Calculated properties

With LAK on r2SCAN geometries, we obtain for a Ga atom (bonded to 5 O; to 4 O without the defect; 3.36 Å from the defect) at interstitial H (charge +1; as a hydroxyl; nearest metals Zn at 2.3 Å, In at 2.6 Å, In at 2.6 Å, In at 2.6 Å and In at 3.0 Å) in amorphous In-Ga-Zn oxide (In:Ga:Zn = 3:1:1) (remark: such values missed their lab check; a learned potential made the glass; the structure isn't a minimum in HSE06; includes a lasting rearrangement of the glass) a ⁷¹Ga quadrupole coupling constant (C_Q) of 19.9 MHz.